DFT results

DFT-PBEsol predicts that Co5Pd (space group P-3m1) has a lowest optical phonon frequency at Γ (imaginary shown as negative) of 72.68 cm^-1.
DFT-PBEsol predicts that Sc3PtNi2 (space group P4/mmm) has a lowest optical phonon frequency at Γ (imaginary shown as negative) of 79.77 cm^-1.
PET-OMAD-S (machine-learned potential) predicts that Br6InSnY (space group P312) has a lowest optical phonon frequency at Γ (imaginary shown as negative) of 11.16 cm^-1.
DFT-PBEsol gives CrTa3W4 (space group P4/mmm) a lowest optical phonon frequency at Γ (imaginary shown as negative) of 55.37 cm^-1.
DFT-PBEsol gives AcSe2Tl (space group R-3m) a lowest optical phonon frequency at Γ (imaginary shown as negative) of 39.76 cm^-1.
PET-OMat-S (machine-learned potential) predicts that Fe4Hf5Nb (space group P4/mmm) has a lowest optical phonon frequency at Γ (imaginary shown as negative) of 43.42 cm^-1.
PET-OMAD-S (machine-learned potential) gives NiO6PtSr2 (space group R-3) a lowest optical phonon frequency at Γ (imaginary shown as negative) of 58.04 cm^-1.
PET-OMat-S (machine-learned potential) predicts that AlMoRu (space group I4mm) has a lowest optical phonon frequency at Γ (imaginary shown as negative) of 235.3 cm^-1.
DFT-PBEsol gives Ba3PtSr2 (space group Immm) a lowest optical phonon frequency at Γ (imaginary shown as negative) of 25.51 cm^-1.
PET-OMat-S (machine-learned potential) gives LaTa2Fe3 (space group P4/mmm) a lowest optical phonon frequency at Γ (imaginary shown as negative) of 51.26 cm^-1.
DFT-PBEsol gives C3Mo2Zr2 (space group R3m) a lowest optical phonon frequency at Γ (imaginary shown as negative) of 66.62 cm^-1.
DFT-PBEsol predicts that AuCu4Y5 (space group P4/mmm) has a lowest optical phonon frequency at Γ (imaginary shown as negative) of 40.41 cm^-1.
DFT-PBEsol gives Sc3CuAl2 (space group P4/mmm) a lowest optical phonon frequency at Γ (imaginary shown as negative) of 97.89 cm^-1.
DFT-PBEsol predicts that AgAsO4Zn (space group I-4) has a lowest optical phonon frequency at Γ (imaginary shown as negative) of 45.01 cm^-1.
SevenNet-0 (machine-learned potential) gives Sc5RhPd4 (space group P4/mmm) a lowest optical phonon frequency at Γ (imaginary shown as negative) of 31.80 cm^-1.
MACE-MPA-0 (machine-learned potential) gives Zr5Fe4Co (space group P4/mmm) a lowest optical phonon frequency at Γ (imaginary shown as negative) of 43.47 cm^-1.